Simulation summary

Crystal	Space group	Case	Theory	Remark	Result
alpha-Al2O3	R-3c	iron replacing aluminum, in its lowest form at each charge	DD-r²SCAN	the supercell may bias an open shell's anisotropy; not checked against measurements	min eig(P_ij), elastic dipole tensor, q = +1, E_F − E_VBM = 0 (positive for expansion) -3.0 eV; P_2 (principal elastic dipole components ordered P_1 ≤ P_2 ≤ P_3, positive = expansive), q = +1, E_F = E_VBM -1.7 eV; P_1 in the +1 charge state for E_F = E_v (elastic dipole principal values ordered P_1 ≥ P_2 ≥ P_3, positive for dilatation of the crystal) 6.3 eV
W	Im-3m	fluorine interstitial, in the lowest form on its migration path	DFT (PBEsol)	this method missed its lab check	P_min, lowest principal value of the elastic dipole tensor P_ij (P > 0 for expansion) 21.4 eV; intermediate eigenvalue of the elastic dipole tensor (positive for lattice expansion) 21.4 eV; largest principal value of the elastic dipole tensor (positive for lattice expansion) 22.8 eV
wurtzite BeO	P63mc	vacancy of Be next to interstitial H, in its lowest form at each charge	r2SCAN meta-GGA	not checked against measurements	min eig(P_ij), elastic dipole tensor, q = -1, E_F − E_VBM = 0 (positive for expansion) 0.2 eV; P_2 (principal elastic dipole components ordered P_1 ≤ P_2 ≤ P_3, positive = expansive), q = -1, E_F = E_VBM 4.5 eV; P_1 in the -1 charge state for E_F = E_v (elastic dipole principal values ordered P_1 ≥ P_2 ≥ P_3, positive for dilatation of the crystal) 6.9 eV
wurtzite AlN	-	vacant nitrogen site adjacent to carbon replacing nitrogen, in its lowest form at each charge	DD-r²SCAN	not checked against measurements	lowest principal value of the force dipole tensor at defect charge q = 0 (positive when it dilates the crystal) 1.5 eV; intermediate eigenvalue of the elastic dipole tensor in charge state 0 (positive for lattice expansion) 4.5 eV; largest principal value of the elastic dipole tensor in charge state 0 (positive for lattice expansion) 6.2 eV
zinc-blende SiC	-	oxygen replacing carbon adjacent to boron replacing silicon, in its lowest form at each charge	HSE06 hybrid DFT	not checked against measurements	min eig(P_ij), elastic dipole tensor, q = +1, E_F − E_VBM = 0 (positive for expansion) -16.1 eV; P_2 (principal elastic dipole components ordered P_1 ≤ P_2 ≤ P_3, positive = expansive), q = +1, E_F = E_VBM -16.1 eV; P_1 in the +1 charge state for E_F = E_v (elastic dipole principal values ordered P_1 ≥ P_2 ≥ P_3, positive for dilatation of the crystal) 3.4 eV
sinoite (Si2N2O)	-	ruthenium interstitial, in the lowest form on its migration path	r2SCAN meta-GGA	a rival form or path lies close; the supercell may bias an open shell's anisotropy; not checked against measurements	min eig(P_ij), elastic dipole tensor, q = +1, E_F − E_VBM = 0 (positive for expansion) -1.0 eV; P_2 (principal elastic dipole components ordered P_1 ≤ P_2 ≤ P_3, positive = expansive), q = +1, E_F = E_VBM -0.7 eV; P_1 in the +1 charge state for E_F = E_v (elastic dipole principal values ordered P_1 ≥ P_2 ≥ P_3, positive for dilatation of the crystal) 1.1 eV
cubic BAs	F-43m	vacancy of B next to interstitial H, in its lowest form at each charge	DD-r²SCAN	not checked against measurements	min eig(P_ij), elastic dipole tensor, q = -1, E_F − E_VBM = 0 (positive for expansion) -3.7 eV; P_2 (principal elastic dipole components ordered P_1 ≤ P_2 ≤ P_3, positive = expansive), q = -1, E_F = E_VBM 2.1 eV; P_1 in the -1 charge state for E_F = E_v (elastic dipole principal values ordered P_1 ≥ P_2 ≥ P_3, positive for dilatation of the crystal) 5.8 eV
diamond cubic Si	Fd-3m	B on Si's site next to interstitial C, in its lowest form at each charge	r2SCAN meta-GGA	-	lowest principal value of the force dipole tensor at defect charge q = 0 (positive when it dilates the crystal) -7.9 eV; intermediate eigenvalue of the elastic dipole tensor in charge state 0 (positive for lattice expansion) -3.3 eV; largest principal value of the elastic dipole tensor in charge state 0 (positive for lattice expansion) 7.3 eV